DFT results

Crystal; Space group; Case; Functional; Result
trigonal Ga2RuY6; No. 157; -; r2SCAN; "unit-cell parameter a 7.823 Å; unit-cell parameter c 4.358 Å"
tetragonal RhLaBa2; No. 129; -; r2SCAN; "unit-cell parameter a 4.163 Å; unit-cell parameter c 20.00 Å; volumetric mass density 4.949 g cm⁻³; average nearest-neighbor distance 3.229 Å; separation of the closest pair of atoms 2.903 Å"
Y4CoCu3; Pmm2; Fe substituting for Cu (site 3 of 3), 1 in 12; r2SCAN; "unit-cell parameter a 3.798 Å; b 4.288 Å; unit-cell parameter c 10.27 Å; average distance from the dopant site to its 9 nearest neighbors 2.810 Å; relative change in mean atomic volume -0.346 %"
chalcopyrite zinc tin phosphide; No. 122; Te_Zn, Te doping level: 25%; HSE06; "unit-cell parameter a 5.739 Å; unit-cell parameter c 11.57 Å; average distance from the dopant site to its 4 nearest neighbors 2.852 Å; relative change in mean atomic volume 4.365 %"